Relaxed structures from a DFT study of C on Si's site near the interface of SiO2 on 4H-SiC(11-20)

They can include metastable forms and reference structures, such as a clean host or a free molecule. Learned potentials proposed many of the starting structures, and made any amorphous part.

A periodic cell (C81H4O57Si105), relaxed in HSE06:
247
Lattice="10.6618 0 0 0 10.0772 0 0.455 0.5969 26.1351" pbc="T T T"
C 8.099 2.067 0.522
Si 2.706 0.14 0.593
C 2.781 2.067 0.581
Si 6.308 7.607 0.649
C 6.391 9.511 0.608
Si 8.124 0.135 0.736
Si 0.982 2.636 0.749
Si 4.545 5.174 0.721
Si 9.879 5.394 0.738
C 4.515 7.066 0.66
C 9.99 7.309 0.663
C 0.961 9.487 0.717
Si 6.314 2.694 0.765
C 0.889 4.544 0.754
C 6.311 4.569 0.818
Si 1.127 7.661 0.848
Si 5.404 0.139 2.146
Si 8.998 2.722 2.126
Si 0.085 0.161 2.228
C 0.093 2.048 2.249
Si 3.665 2.655 2.176
C 3.649 4.542 2.233
C 9.005 4.63 2.24
C 7.237 7.103 2.208
Si 3.673 7.705 2.237
Si 9.012 7.774 2.22
C 3.611 9.609 2.169
C 5.43 2.025 2.252
Si 1.874 5.157 2.271
Si 7.223 5.218 2.299
C 1.933 7.028 2.344
C 8.982 9.651 2.269
Si 2.768 0.16 3.738
C 2.767 2.052 3.733
C 8.105 2.091 3.713
C 6.315 9.611 3.715
Si 8.087 0.196 3.767
Si 0.987 2.674 3.782
Si 6.321 2.678 3.774
C 0.989 4.556 3.804
C 6.32 4.569 3.803
Si 4.546 5.194 3.771
Si 9.884 5.207 3.787
C 4.574 7.095 3.761
C 9.888 7.106 3.76
Si 1.005 7.713 3.806
Si 6.344 7.727 3.751
C 0.997 9.604 3.758
Si 0.105 0.164 5.302
Si 5.434 0.163 5.277
C 0.103 2.055 5.316
C 5.439 2.056 5.308
Si 3.66 2.678 5.283
Si 8.992 2.692 5.283
C 3.663 4.569 5.308
C 8.995 4.578 5.316
Si 1.889 5.198 5.325
Si 7.217 5.205 5.323
C 1.895 7.094 5.332
C 7.226 7.101 5.295
Si 3.672 7.719 5.298
Si 8.997 7.73 5.299
C 3.66 9.608 5.282
C 8.984 9.622 5.298
Si 2.776 0.164 6.828
Si 8.105 0.17 6.837
C 2.774 2.059 6.826
C 8.106 2.064 6.829
Si 6.328 2.684 6.846
Si 4.558 5.202 6.844
Si 9.89 5.207 6.847
C 4.564 7.098 6.831
C 9.892 7.104 6.836
Si 6.338 7.725 6.832
C 0.998 9.613 6.841
C 6.329 9.613 6.822
Si 0.997 2.683 6.853
C 1.003 4.572 6.86
C 6.333 4.574 6.856
Si 1.008 7.724 6.857
C 5.442 2.061 8.385
C 10.772 2.064 8.398
Si 3.664 2.683 8.367
Si 8.996 2.688 8.375
C 3.674 4.572 8.382
C 9.006 4.577 8.38
Si 1.899 5.205 8.393
Si 7.23 5.207 8.385
C 1.903 7.101 8.388
C 7.234 7.102 8.369
Si 3.679 7.722 8.368
Si 9.008 7.728 8.375
C 3.667 9.611 8.368
C 8.997 9.617 8.373
Si 5.443 10.243 8.369
Si 10.774 10.247 8.383
C 2.775 2.057 9.897
C 8.107 2.065 9.915
Si 1.001 2.688 9.943
Si 6.331 2.686 9.928
C 1.018 4.577 9.935
C 6.348 4.576 9.925
Si 4.572 5.203 9.918
Si 9.905 5.208 9.911
C 4.579 7.097 9.894
C 9.911 7.103 9.908
Si 1.021 7.729 9.925
Si 6.354 7.727 9.907
C 1.001 9.621 9.923
C 6.333 9.617 9.909
Si 2.779 10.241 9.91
Si 8.111 10.247 9.91
Si 3.658 2.68 11.428
C 9.026 4.58 11.445
C 7.272 7.106 11.437
Si 3.698 7.713 11.428
Si 9.044 7.735 11.449
C 3.67 9.603 11.448
C 8.999 9.622 11.443
Si 5.434 10.252 11.447
C 5.435 2.067 11.472
C 10.764 2.081 11.506
Si 8.993 2.691 11.452
C 3.689 4.563 11.456
Si 1.922 5.21 11.47
Si 7.249 5.209 11.455
C 1.923 7.104 11.455
Si 10.775 10.258 11.467
C 2.728 2.036 12.908
C 4.646 7.039 12.903
C 8.077 2.048 12.983
Si 6.323 2.689 13.026
C 1.079 4.624 13.044
C 6.374 4.574 13.01
Si 4.593 5.161 13
Si 9.947 5.232 12.957
C 9.954 7.115 12.99
Si 1.075 7.745 13.011
Si 6.381 7.742 12.953
C 0.996 9.621 13.001
C 6.299 9.632 12.98
Si 2.763 10.232 12.986
Si 8.078 10.227 12.976
Si 1.01 2.725 13.058
Si 3.566 2.599 14.428
Si 8.97 2.734 14.429
Si 3.87 7.687 14.413
C 9.035 4.613 14.464
Si 7.287 5.309 14.484
C 2.081 7.214 14.544
C 7.264 7.17 14.503
Si 9.025 7.702 14.514
C 3.715 9.529 14.487
C 8.986 9.559 14.454
Si 10.693 10.221 14.5
C 5.354 2.046 14.554
C 10.714 2.041 14.586
C 3.725 4.502 14.588
Si 1.992 5.332 14.595
Si 5.445 10.227 14.572
H 8.493 9.935 15.357
H 2.874 2.088 15.628
O 5.481 2.696 15.848
O 6.441 5.014 15.847
O 0.96 5.057 15.819
O 9.706 6.921 15.835
O 4.785 7.289 15.751
O 3.057 9.492 15.794
O 6.211 9.486 15.827
O 8.443 2.345 15.948
Si 10.015 5.312 15.9
O 0.557 9.472 15.851
O 0.32 2.434 15.977
Si 5.002 4.282 15.98
Si 6.324 7.846 15.996
Si 1.785 8.425 15.972
Si 9.669 2.807 16.931
O 9.597 4.426 17.202
O 4.415 4.599 17.435
O 1.667 7.677 17.389
O 7.015 7.561 17.456
O 9.645 2.067 18.331
Si 4.633 4.273 18.992
Si 1.788 7.813 18.991
Si 7.25 8.125 18.983
O 3.375 8.043 19.227
O 8.707 8.834 19.156
O 5.939 9.056 19.206
O 4.089 2.804 19.288
O 6.193 4.333 19.386
O 0.705 8.912 19.489
O 3.781 10.432 19.628
O 1.481 6.47 19.849
Si 9.355 2.138 19.915
O 3.823 5.315 19.89
Si 4.472 9.025 19.877
Si 3.365 1.749 20.237
O 1.778 2.007 20.229
O 7.817 2.477 20.226
O 7.261 7.066 20.2
Si 9.931 9.227 20.177
O 9.758 0.711 20.5
O 10.246 3.254 20.665
Si 6.93 3.731 20.698
Si 2.552 5.698 20.796
Si 1.047 2.996 21.278
O 1.827 4.4 21.4
O 7.803 4.883 21.398
O 4.641 8.654 21.436
Si 7.305 6.389 21.67
O 9.92 8.559 21.653
O 3.765 1.798 21.797
O 5.84 3.292 21.785
O 3.131 6.579 22.027
O 5.798 6.437 22.27
Si 4.489 7.378 22.412
Si 5.03 2.235 22.674
O 1.014 2.32 22.758
O 8.307 7.01 22.787
O 5.944 0.956 22.979
Si 9.116 8.398 23.051
O 8.001 9.539 23.247
Si 7.193 0.659 23.947
O 4.416 7.908 23.927
O 8.147 1.966 23.98
O 4.529 2.891 24.049
Si 0.853 3.123 24.147
O 10.038 3.766 24.061
O 2.213 4.01 24.342
O 10.171 8.353 24.325
O 7.574 4.506 24.455
Si 8.657 3.279 24.775
Si 3.62 3.651 25.126
Si 3.933 8.344 25.384
O 6.473 10.484 25.395
O 4.297 5.075 25.538
Si 7.726 5.763 25.503
O 7.374 7.372 25.456
O 3.822 9.981 25.476
O 0.759 2.421 25.611
C 10.246 8.962 25.571
O 0.732 9.84 25.559
H 5.994 2.859 25.738
O 9.338 5.648 25.655
O 2.445 7.74 25.683
O 9.164 9.806 25.686
H 1.889 5.526 26.025

A periodic cell (C81H4O57Si105, net moment 2 μB), relaxed in HSE06:
247
Lattice="10.6618 0 0 0 10.0772 0 0.455 0.5969 26.1351" pbc="T T T"
C 8.142 2.08 0.533
Si 2.83 0.171 0.648
C 2.853 2.078 0.602
C 6.525 9.495 0.567
Si 8.247 0.163 0.668
Si 4.585 5.192 0.742
C 4.547 7.082 0.654
Si 6.357 7.603 0.658
Si 1.043 2.593 0.79
Si 6.358 2.7 0.785
C 0.948 4.474 0.802
C 6.351 4.575 0.84
Si 1.105 7.756 0.786
Si 9.937 5.258 0.87
C 10.108 7.069 0.982
C 1.167 9.57 0.968
Si 5.512 0.133 2.162
Si 3.718 2.666 2.2
Si 9.03 2.689 2.172
C 7.261 7.087 2.236
Si 3.713 7.715 2.241
C 3.732 9.614 2.204
C 9.045 9.638 2.241
Si 0.151 0.17 2.313
C 0.133 2.043 2.293
C 5.486 2.023 2.269
C 3.693 4.555 2.257
C 9.016 4.561 2.32
Si 1.912 5.174 2.283
Si 7.254 5.2 2.334
C 1.953 7.066 2.312
Si 9.028 7.753 2.285
C 2.81 2.053 3.75
C 8.142 2.061 3.744
C 6.379 9.599 3.739
Si 2.829 0.158 3.76
Si 8.142 0.175 3.772
Si 1.03 2.68 3.812
Si 6.364 2.668 3.799
C 1.03 4.565 3.826
C 6.352 4.559 3.835
Si 4.582 5.193 3.797
Si 9.916 5.196 3.832
C 4.603 7.091 3.776
C 9.916 7.099 3.824
Si 1.04 7.711 3.817
Si 6.375 7.716 3.776
C 1.05 9.6 3.83
Si 0.149 0.161 5.346
Si 5.479 0.156 5.295
C 5.474 2.049 5.327
C 0.141 2.054 5.342
Si 3.696 2.675 5.303
Si 9.028 2.68 5.309
C 3.696 4.565 5.33
Si 1.923 5.198 5.348
C 1.93 7.091 5.347
C 7.256 7.093 5.321
Si 3.705 7.716 5.314
Si 9.029 7.724 5.343
C 3.706 9.605 5.305
C 9.029 9.614 5.316
C 9.025 4.567 5.353
Si 7.25 5.197 5.352
Si 2.811 0.161 6.847
C 2.805 2.055 6.842
C 8.135 2.057 6.85
C 4.592 7.093 6.848
C 6.363 9.607 6.841
Si 8.137 0.165 6.851
Si 1.028 2.682 6.875
Si 6.358 2.678 6.865
C 1.032 4.57 6.881
C 6.361 4.567 6.879
Si 4.587 5.199 6.863
Si 9.92 5.201 6.876
C 9.923 7.097 6.871
Si 1.038 7.72 6.874
Si 6.366 7.719 6.852
C 1.034 9.608 6.877
C 5.467 2.057 8.401
C 10.796 2.06 8.415
Si 3.69 2.679 8.381
Si 9.021 2.684 8.394
C 3.699 4.568 8.398
C 9.029 4.572 8.404
Si 1.925 5.202 8.411
Si 7.255 5.203 8.405
C 1.929 7.097 8.405
C 7.26 7.098 8.388
Si 3.704 7.719 8.381
Si 9.034 7.724 8.399
C 3.696 9.607 8.385
C 9.024 9.613 8.39
Si 5.47 10.24 8.383
Si 10.801 10.244 8.405
C 2.794 2.054 9.908
C 8.126 2.061 9.93
Si 6.351 2.683 9.942
C 1.037 4.574 9.949
C 6.368 4.572 9.941
Si 4.593 5.2 9.93
Si 9.925 5.205 9.93
C 4.601 7.093 9.904
C 9.932 7.1 9.929
Si 1.041 7.726 9.937
Si 6.374 7.724 9.919
C 1.022 9.618 9.942
C 6.355 9.613 9.922
Si 2.799 10.239 9.922
Si 8.13 10.244 9.923
Si 1.021 2.686 9.957
Si 3.675 2.678 11.436
C 7.289 7.103 11.445
Si 3.713 7.712 11.43
C 5.45 2.065 11.483
C 10.778 2.079 11.516
Si 9.008 2.689 11.466
C 3.704 4.561 11.463
C 9.041 4.577 11.46
Si 1.938 5.209 11.48
Si 7.265 5.206 11.468
C 1.939 7.102 11.464
Si 9.059 7.734 11.463
C 3.686 9.601 11.458
C 9.014 9.621 11.457
Si 5.449 10.25 11.456
Si 10.789 10.257 11.478
C 2.739 2.035 12.913
C 4.658 7.036 12.899
C 8.089 2.048 12.996
Si 6.335 2.688 13.038
C 6.385 4.571 13.02
Si 4.605 5.16 13.003
Si 9.957 5.232 12.97
C 9.963 7.114 13.004
Si 1.082 7.745 13.013
Si 6.391 7.741 12.953
C 1.006 9.621 13.01
C 6.311 9.631 12.987
Si 2.772 10.233 12.989
Si 8.089 10.228 12.986
Si 1.022 2.725 13.063
C 1.087 4.623 13.051
Si 3.574 2.599 14.432
Si 8.982 2.735 14.44
Si 3.866 7.687 14.395
C 9.042 4.615 14.477
Si 7.292 5.305 14.495
C 2.083 7.213 14.534
C 7.268 7.165 14.5
Si 9.028 7.704 14.524
C 3.72 9.529 14.485
C 8.993 9.56 14.465
Si 10.701 10.223 14.506
C 5.361 2.048 14.565
C 10.727 2.043 14.59
C 3.729 4.502 14.581
Si 1.999 5.332 14.595
Si 5.45 10.228 14.574
H 8.501 9.937 15.368
H 2.88 2.091 15.631
O 4.765 7.275 15.73
O 0.968 5.067 15.822
O 9.705 6.927 15.848
O 3.063 9.486 15.792
O 6.206 9.475 15.826
O 5.476 2.701 15.86
O 6.435 5.015 15.854
Si 10.024 5.321 15.908
O 0.566 9.475 15.856
O 8.465 2.346 15.964
O 0.343 2.442 15.976
Si 4.992 4.29 15.978
Si 6.299 7.831 15.966
Si 1.789 8.42 15.957
Si 9.698 2.817 16.934
O 9.613 4.434 17.212
O 4.35 4.629 17.406
O 6.934 7.511 17.429
O 1.654 7.646 17.356
O 9.706 2.086 18.338
Si 7.136 8.148 18.914
Si 4.526 4.318 18.971
Si 1.696 7.836 18.954
O 8.572 8.904 18.995
O 5.823 9.071 19.136
O 3.261 8.104 19.247
O 3.97 2.856 19.273
O 6.088 4.365 19.354
O 0.583 8.943 19.36
O 3.728 10.488 19.666
O 1.368 6.512 19.833
Si 9.312 2.151 19.898
O 3.712 5.367 19.861
Si 4.388 9.062 19.872
Si 9.797 9.245 20.017
O 7.76 2.506 20.101
O 7.165 7.11 20.143
Si 3.279 1.804 20.249
O 1.688 2.034 20.241
O 9.653 0.699 20.468
Si 6.867 3.733 20.621
O 10.153 3.24 20.734
Si 2.443 5.745 20.78
Si 0.977 3.022 21.306
O 7.728 4.899 21.314
O 1.732 4.443 21.388
O 9.689 8.457 21.421
O 4.598 8.671 21.422
Si 7.14 6.371 21.576
O 5.821 3.267 21.735
O 3.678 1.899 21.808
O 3.001 6.647 22.008
O 5.626 6.366 22.149
Si 4.392 7.39 22.385
Si 4.969 2.29 22.666
O 8.06 7.037 22.729
O 1.009 2.345 22.779
Si 8.877 8.412 22.806
O 5.826 0.986 23.008
O 7.898 9.653 23.06
Si 7.128 0.714 23.902
O 4.412 7.907 23.908
O 8.079 2.026 23.957
O 4.557 2.988 24.043
O 10.063 3.755 24.109
O 9.906 8.428 24.08
Si 0.877 3.108 24.192
O 2.225 4.013 24.376
O 7.632 4.557 24.474
O 0.726 10.031 24.461
C 10.311 9.567 24.663
Si 8.663 3.293 24.785
Si 3.642 3.687 25.154
Si 3.953 8.371 25.374
O 6.525 10.441 25.376
Si 7.797 5.783 25.548
O 7.428 7.38 25.47
O 3.889 10.007 25.505
O 9.386 10.076 25.474
O 4.311 5.113 25.566
O 2.429 7.832 25.632
O 0.8 2.401 25.654
O 9.406 5.679 25.734
H 6.041 2.863 25.752
H 1.88 5.5 26.053

A periodic cell (C81H4O57Si105, charge -1, net moment 1 μB), relaxed in HSE06:
247
Lattice="10.6618 0 0 0 10.0772 0 0.455 0.5969 26.1351" pbc="T T T"
Si 8.111 0.273 0.639
C 2.837 2.103 0.61
C 8.09 2.195 0.56
C 10.009 7.186 0.593
Si 2.819 0.198 0.652
Si 4.548 5.222 0.732
C 4.527 7.112 0.67
Si 6.312 7.669 0.688
Si 1.095 7.812 0.75
C 6.401 9.557 0.675
Si 1.026 2.623 0.782
Si 6.322 2.763 0.794
C 0.918 4.519 0.785
Si 9.907 5.317 0.822
C 6.3 4.628 0.86
C 1.171 9.612 0.999
Si 9.002 2.759 2.15
Si 9.019 7.805 2.137
Si 5.462 0.174 2.191
Si 3.691 2.702 2.2
C 7.254 7.131 2.227
Si 3.674 7.747 2.236
C 3.694 9.647 2.225
C 9.021 9.686 2.173
Si 0.119 0.219 2.292
C 0.106 2.093 2.289
C 5.451 2.067 2.283
C 3.656 4.591 2.252
C 9.012 4.642 2.313
Si 1.883 5.217 2.271
Si 7.235 5.252 2.325
C 1.911 7.103 2.297
Si 8.128 0.211 3.729
C 8.126 2.107 3.732
C 9.899 7.152 3.725
C 6.361 9.64 3.75
Si 2.793 0.195 3.757
C 2.784 2.09 3.755
Si 1.006 2.719 3.802
Si 6.344 2.707 3.791
C 1.009 4.603 3.822
C 6.335 4.599 3.831
Si 4.562 5.23 3.782
Si 9.903 5.25 3.813
C 4.587 7.127 3.768
Si 1.02 7.757 3.79
Si 6.364 7.758 3.76
C 1.017 9.644 3.827
Si 0.129 0.197 5.334
Si 5.464 0.19 5.291
C 0.122 2.09 5.34
C 5.457 2.084 5.328
Si 3.679 2.708 5.296
Si 9.011 2.717 5.292
C 3.68 4.598 5.326
C 9.011 4.609 5.34
Si 1.908 5.234 5.334
Si 7.235 5.234 5.339
C 1.911 7.127 5.331
C 7.244 7.129 5.308
Si 3.69 7.75 5.3
Si 9.016 7.762 5.279
C 3.688 9.64 5.303
C 9.011 9.651 5.29
Si 2.797 0.19 6.84
Si 8.125 0.194 6.83
C 2.791 2.085 6.842
C 8.123 2.089 6.842
C 4.581 7.123 6.84
C 9.91 7.131 6.831
Si 6.357 7.75 6.838
C 6.35 9.638 6.84
Si 1.015 2.712 6.867
Si 6.346 2.708 6.857
C 1.02 4.601 6.876
C 6.349 4.598 6.874
Si 4.575 5.228 6.853
Si 9.907 5.234 6.859
Si 1.026 7.751 6.855
C 1.019 9.64 6.871
Si 10.791 0.192 8.397
C 5.458 2.082 8.399
C 10.787 2.086 8.413
Si 3.68 2.704 8.376
Si 9.012 2.709 8.384
C 3.689 4.594 8.396
C 9.021 4.599 8.395
Si 1.915 5.228 8.402
Si 7.246 5.228 8.396
C 1.919 7.123 8.394
C 7.251 7.123 8.377
Si 3.695 7.744 8.371
Si 9.025 7.75 8.371
C 3.686 9.633 8.382
C 9.015 9.639 8.376
Si 5.461 10.264 8.377
C 2.788 2.075 9.908
C 8.121 2.082 9.926
Si 6.345 2.703 9.936
C 1.031 4.594 9.946
C 6.362 4.593 9.938
Si 4.586 5.22 9.928
Si 9.918 5.226 9.92
C 4.594 7.114 9.9
C 9.925 7.121 9.911
Si 1.035 7.746 9.927
Si 6.369 7.743 9.91
C 1.015 9.638 9.938
C 6.349 9.633 9.918
Si 2.793 10.259 9.917
Si 8.125 10.263 9.912
Si 1.014 2.706 9.952
Si 3.671 2.693 11.435
C 7.286 7.118 11.439
Si 3.71 7.726 11.428
C 9.011 9.635 11.449
C 5.447 2.079 11.48
C 10.775 2.094 11.515
Si 9.005 2.704 11.462
C 3.7 4.576 11.468
C 9.038 4.593 11.457
Si 1.933 5.223 11.478
Si 7.26 5.221 11.465
C 1.934 7.117 11.458
Si 9.056 7.748 11.451
C 3.682 9.616 11.456
Si 5.447 10.264 11.451
Si 10.786 10.271 11.475
C 2.738 2.046 12.915
C 4.657 7.046 12.901
Si 6.391 7.749 12.949
C 8.089 2.057 12.995
Si 6.335 2.697 13.032
C 6.383 4.581 13.021
Si 4.603 5.169 13.013
Si 9.954 5.241 12.97
C 9.963 7.123 12.996
Si 1.083 7.754 13.011
C 1.005 9.63 13.008
C 6.31 9.639 12.982
Si 2.771 10.243 12.988
Si 8.089 10.236 12.981
Si 1.02 2.734 13.064
C 1.087 4.633 13.053
Si 3.576 2.605 14.434
Si 8.983 2.738 14.445
Si 3.872 7.695 14.402
C 9.038 4.618 14.478
Si 7.286 5.31 14.5
C 2.088 7.218 14.534
C 7.27 7.171 14.496
Si 9.03 7.705 14.52
C 3.72 9.536 14.484
C 8.994 9.563 14.461
Si 10.703 10.224 14.508
C 10.728 2.046 14.593
C 5.364 2.05 14.555
C 3.734 4.506 14.605
Si 2 5.337 14.601
Si 5.451 10.232 14.568
H 8.5 9.94 15.363
H 2.892 2.087 15.635
O 4.779 7.291 15.738
O 0.966 5.066 15.823
O 9.708 6.922 15.842
O 3.063 9.495 15.791
O 6.213 9.487 15.82
O 5.5 2.689 15.85
O 6.431 5.02 15.861
Si 10.021 5.313 15.913
O 0.566 9.469 15.856
O 8.468 2.342 15.966
O 0.344 2.438 15.98
Si 5.002 4.267 16.013
Si 6.319 7.844 15.973
Si 1.795 8.42 15.965
Si 9.699 2.798 16.95
O 9.616 4.419 17.215
O 7.01 7.528 17.407
O 1.684 7.63 17.353
O 4.396 4.516 17.473
O 9.708 2.039 18.337
Si 4.601 4.183 19.042
Si 1.79 7.725 18.962
Si 7.19 8.031 18.956
O 3.367 7.982 19.208
O 8.668 8.662 19.199
O 5.922 9.018 19.168
O 3.978 2.763 19.393
O 6.169 4.149 19.377
O 0.682 8.797 19.45
O 3.783 10.376 19.617
O 1.484 6.356 19.776
Si 9.385 2.031 19.924
O 3.85 5.282 19.93
Si 4.464 8.966 19.865
O 7.04 6.879 20.059
O 7.845 2.361 20.195
Si 9.921 9.088 20.17
Si 3.394 1.637 20.369
O 1.798 1.843 20.401
O 9.761 0.577 20.452
O 10.261 3.13 20.709
Si 6.917 3.57 20.7
Si 2.533 5.634 20.791
Si 1.054 2.906 21.354
O 1.831 4.32 21.387
O 7.73 4.791 21.356
O 4.637 8.579 21.415
Si 7.1 6.258 21.555
O 9.946 8.389 21.63
O 5.852 3.111 21.784
O 3.886 1.57 21.895
O 3.006 6.59 22.014
O 5.609 6.265 22.19
Si 4.405 7.325 22.408
O 8.023 7.037 22.593
Si 5.156 2.054 22.79
O 1.011 2.293 22.849
Si 8.969 8.287 22.926
O 8.127 9.605 23.133
O 6.117 0.87 23.188
O 8.062 2.208 23.894
O 4.401 7.888 23.913
O 4.557 2.869 24.058
O 10.097 3.855 24.124
Si 7.511 0.665 24.179
Si 0.87 3.133 24.215
O 9.688 7.745 24.326
O 2.246 4.003 24.381
O 7.583 4.654 24.442
Si 8.657 3.407 24.77
O 0.528 9.193 24.991
Si 3.675 3.653 25.135
C 10.395 8.322 25.273
O 8.885 10.432 25.29
Si 3.966 8.385 25.379
O 4.324 5.097 25.548
O 7.371 7.427 25.503
O 3.826 10.015 25.496
O 6.422 10.525 25.492
Si 7.722 5.827 25.559
O 0.788 2.397 25.659
O 2.492 7.772 25.694
H 6.008 2.933 25.761
O 9.311 5.584 25.789
H 1.881 5.529 26.045

A periodic cell (C81H4O57Si105, charge -2), relaxed in HSE06:
247
Lattice="10.6618 0 0 0 10.0772 0 0.455 0.5969 26.1351" pbc="T T T"
C 8.142 2.072 0.533
C 2.831 2.065 0.609
C 6.548 9.478 0.569
Si 2.734 0.12 0.672
Si 8.281 0.144 0.672
C 4.561 7.07 0.668
Si 6.377 7.584 0.67
Si 1.027 2.606 0.801
Si 6.362 2.686 0.795
C 0.948 4.484 0.814
Si 4.585 5.185 0.757
Si 1.026 7.793 0.808
C 6.346 4.557 0.858
Si 9.946 5.34 0.866
C 10.059 7.094 0.9
C 1.097 9.582 0.888
Si 5.513 0.114 2.159
Si 3.709 2.652 2.191
Si 9.042 2.694 2.167
Si 9.081 7.717 2.226
C 3.75 9.606 2.211
Si 0.19 0.13 2.252
C 0.132 2.032 2.302
C 5.485 2.008 2.277
C 3.692 4.543 2.268
C 9.02 4.561 2.325
Si 1.908 5.195 2.278
Si 7.266 5.195 2.34
C 1.976 7.062 2.325
C 7.269 7.076 2.253
Si 3.707 7.71 2.251
C 9.056 9.622 2.252
Si 2.821 0.139 3.744
C 6.391 9.592 3.75
Si 8.16 0.159 3.758
C 2.81 2.042 3.755
C 8.144 2.052 3.75
Si 1.026 2.673 3.799
Si 6.369 2.657 3.794
C 6.353 4.547 3.846
C 1.029 4.558 3.834
Si 4.584 5.188 3.791
Si 9.919 5.208 3.819
C 4.618 7.084 3.794
C 9.914 7.1 3.849
Si 1.041 7.709 3.799
Si 6.388 7.707 3.772
C 1.045 9.598 3.848
Si 5.482 0.146 5.284
Si 0.155 0.151 5.335
C 5.474 2.04 5.334
Si 3.696 2.666 5.291
Si 9.031 2.676 5.297
C 3.696 4.557 5.337
Si 1.923 5.197 5.336
Si 7.257 5.192 5.346
C 7.264 7.087 5.336
Si 3.706 7.709 5.306
Si 9.039 7.719 5.339
C 3.709 9.598 5.313
C 9.034 9.61 5.33
C 0.142 2.048 5.35
C 9.029 4.562 5.36
C 1.933 7.086 5.358
Si 8.142 0.159 6.842
C 2.806 2.049 6.848
Si 6.37 7.713 6.846
C 6.366 9.602 6.849
Si 2.812 10.23 6.837
C 8.136 2.053 6.857
Si 1.028 2.677 6.865
Si 6.36 2.672 6.856
C 1.035 4.565 6.888
C 6.362 4.561 6.886
Si 4.589 5.193 6.854
Si 9.922 5.199 6.868
C 4.596 7.087 6.858
C 9.928 7.093 6.891
Si 1.041 7.716 6.867
C 1.036 9.604 6.892
C 5.467 2.052 8.406
C 10.797 2.056 8.422
Si 3.69 2.674 8.373
Si 9.022 2.68 8.386
C 3.7 4.563 8.403
C 9.031 4.567 8.41
Si 1.927 5.198 8.403
Si 7.257 5.198 8.398
C 1.933 7.093 8.415
C 7.263 7.093 8.397
Si 3.707 7.714 8.375
Si 9.038 7.72 8.397
C 3.698 9.603 8.392
C 9.026 9.609 8.399
Si 5.472 10.234 8.375
Si 10.803 10.239 8.401
C 2.795 2.05 9.912
C 8.127 2.057 9.935
Si 1.022 2.682 9.95
Si 6.352 2.679 9.936
C 6.369 4.568 9.946
Si 4.595 5.196 9.924
Si 9.927 5.202 9.924
C 4.603 7.089 9.911
C 9.935 7.096 9.94
Si 1.044 7.722 9.932
Si 6.377 7.719 9.914
C 6.357 9.61 9.928
Si 2.801 10.234 9.915
Si 8.133 10.24 9.918
C 1.039 4.57 9.955
C 1.024 9.614 9.951
Si 3.675 2.674 11.431
Si 3.715 7.708 11.427
C 5.45 2.061 11.488
C 10.779 2.076 11.521
Si 9.009 2.686 11.46
C 3.705 4.557 11.466
C 9.043 4.574 11.464
Si 1.94 5.205 11.476
Si 7.267 5.202 11.463
C 1.941 7.099 11.47
C 7.292 7.099 11.451
Si 9.062 7.731 11.461
C 3.688 9.598 11.462
C 9.016 9.618 11.463
Si 5.451 10.246 11.451
Si 10.791 10.253 11.475
C 2.739 2.032 12.916
C 4.66 7.033 12.903
C 8.088 2.044 12.998
Si 6.335 2.684 13.034
C 6.387 4.568 13.022
Si 4.606 5.157 12.998
Si 9.959 5.229 12.966
C 9.966 7.111 13.009
Si 1.084 7.742 13.011
Si 6.393 7.738 12.95
C 1.008 9.618 13.014
C 6.313 9.628 12.989
Si 2.774 10.229 12.985
Si 8.091 10.224 12.983
Si 1.022 2.722 13.06
C 1.09 4.62 13.054
Si 3.575 2.597 14.429
Si 8.982 2.733 14.435
Si 3.868 7.685 14.393
C 9.044 4.613 14.476
Si 7.293 5.303 14.491
C 2.086 7.211 14.537
C 7.27 7.163 14.502
Si 9.03 7.701 14.523
C 3.722 9.526 14.484
C 8.995 9.557 14.467
Si 10.702 10.22 14.502
C 5.361 2.045 14.565
C 10.726 2.041 14.59
C 3.732 4.5 14.582
Si 2 5.329 14.593
Si 5.452 10.224 14.569
H 8.504 9.934 15.371
H 2.886 2.094 15.634
O 4.766 7.276 15.732
O 0.969 5.065 15.823
O 3.065 9.488 15.792
O 6.206 9.474 15.826
O 5.479 2.697 15.862
O 6.44 5.01 15.853
Si 10.024 5.317 15.905
O 9.705 6.923 15.851
O 0.568 9.478 15.857
O 8.46 2.347 15.959
O 0.338 2.438 15.979
Si 4.995 4.287 15.977
Si 6.301 7.83 15.967
Si 1.79 8.421 15.956
Si 9.691 2.814 16.934
O 9.612 4.431 17.209
O 4.358 4.632 17.403
O 6.937 7.508 17.427
O 1.653 7.653 17.356
O 9.682 2.079 18.332
Si 7.132 8.139 18.921
Si 4.528 4.353 18.977
Si 1.682 7.868 18.955
O 8.556 8.917 18.991
O 5.816 9.052 19.136
O 3.234 8.181 19.246
O 3.913 2.924 19.302
O 0.554 8.963 19.338
O 6.091 4.356 19.351
O 3.81 0.47 19.648
O 3.744 5.459 19.823
O 1.372 6.54 19.824
Si 9.309 2.162 19.902
Si 4.39 9.091 19.889
Si 9.778 9.253 20.026
O 7.76 2.519 20.11
O 7.171 7.09 20.133
O 1.686 1.999 20.241
Si 3.284 1.822 20.27
O 9.642 0.71 20.468
Si 6.853 3.733 20.64
O 10.173 3.262 20.692
Si 2.464 5.776 20.76
Si 0.992 3.03 21.288
O 1.777 4.438 21.297
O 7.708 4.903 21.324
O 9.674 8.451 21.409
O 4.577 8.691 21.432
Si 7.129 6.38 21.589
O 5.789 3.264 21.724
O 3.675 1.892 21.823
O 2.994 6.667 21.998
O 5.609 6.391 22.134
Si 4.378 7.413 22.417
Si 4.963 2.288 22.698
O 8.053 7.053 22.718
O 1.035 2.398 22.756
Si 8.874 8.427 22.818
O 5.832 0.991 23.013
O 7.888 9.673 23.02
Si 7.143 0.726 23.916
O 8.058 2.058 23.94
O 4.393 7.912 23.929
O 10.033 3.753 24.016
O 4.548 3 24.052
O 9.891 8.45 24.077
Si 0.862 3.15 24.183
O 0.589 10.201 24.186
O 2.233 4.03 24.35
O 7.601 4.559 24.465
C 10.268 9.66 24.571
Si 8.667 3.317 24.791
Si 3.623 3.683 25.182
Si 3.926 8.367 25.421
O 9.37 10.155 25.408
O 6.548 10.424 25.373
O 7.44 7.349 25.477
O 3.908 9.997 25.536
O 0.748 2.492 25.644
O 4.314 5.104 25.576
Si 7.804 5.755 25.575
O 2.42 7.825 25.669
H 6.034 2.849 25.768
O 9.394 5.527 25.766
H 1.89 5.512 26.071
